Compound & Space group & Case & Method & Shear modulus G at small strain [GPa] \\
\hline
ZrSi₂ & Cmcm & C49 structure, axes c < a < b, in shear on (010) along [001], other stresses relaxed & DFT-r2SCAN & 110 \\